Simulation summary

1. Zn7P (space group Fm-3m): r2SCAN D(E) averaged from about 0.2 eV below to about 0.2 eV above E<sub>F</sub> 0.296 states/eV per atom
2. CuIrRuW (space group #47): LDA D(E) averaged from about 0.2 eV below to about 0.2 eV above E<sub>F</sub> 0.549 states/eV per atom, mean Fermi velocity ⟨v<sub>F</sub>⟩ 3.818 10⁵ m/s